GGA-PBEsol run on tetragonal Al5GaAs6 (P-4m2, #115) finished: onset of strong absorption (10 per μm) = 2.528 eV, reflectance at 589 nm = 34.93 %, refractive index at 589 nm = 3.882, extinction coefficient at 589 nm = 0.165, refractive index at 193 nm = 1.141, extinction coefficient at 193 nm = 2.426
r²SCAN run on monoclinic Hf2Y4As5P (Cm, #8) finished: volume = 22 Å³ per atom
r2SCAN+SOC run on rhombohedral Ta3TiMg3N8 (R-3m, #166), neutral Ta-on-Mg antisite defect (Ta_Mg), 30-atom cell, from the pure elements finished: formation energy = -0.3 eV
r2SCAN+D3(BJ)-ATM run on trigonal AgScP2Se6 (P-31c, #163), atomically thin sheet, 4 layers finished: ionization potential = 5.9 eV
r²SCAN run on tetragonal Hf5Te4 (I4/m, #87), (101) surface, 10.5 Å film finished: mean distance to the nearest neighbour = 2.862 Å, distance between the film's outermost nuclei = 9.421 Å, shortest distance between two atoms = 2.805 Å
GGA-PBEsol run on tetragonal SnCo2Fe4Si (P-4m2, #115) finished: density of states within about 0.4 eV of the Fermi level = 0.736 states/eV per atom, largest spin moment on one atom = 2.764 μB
optB86b-vdW run on Ta3NbO10 (Cm) finished: calculated widest gap near the Fermi level = 1.923 eV, calculated gap between filled and empty levels = 1.923 eV
rev-vdW-DF2 run on orthorhombic Mn2ClI5 (Amm2, #38) finished: density of states within about 0.4 eV of the Fermi level = 0.625 states/eV per atom, spin polarisation near the Fermi level = 72.05 %, largest spin moment on one atom = 3.718 μB
DD-r2SCANH run on CdSnO2 (P1), neutral O vacancy (next to 3 Cd and 1 Sn), 24-atom cell finished: calculated widest gap near the Fermi level = 1.888 eV, calculated gap between filled and empty levels = 1.888 eV
WC run on TaNbPd (P4/nmm), (100) surface, 6.5 Å film finished: density of states within about 0.2 eV of the Fermi level = 1.217 states/eV per atom
mTASK run on beta-Y2Si2O7 (C2/m), Pd substituting for Y, 1 in 6 finished: net spin moment of the cell = 1 μB, largest spin moment on one atom = 0.673 μB
HSE run on tetragonal CoMg2H5, substitutional Fe impurity at the Co site (Fe_Co), 1 in 8 finished: lattice constant a = 4.413 Å, lattice constant c = 6.477 Å, mean distance from the doped site to its 5 nearest neighbours = 1.572 Å, change in volume per atom = 0.176 %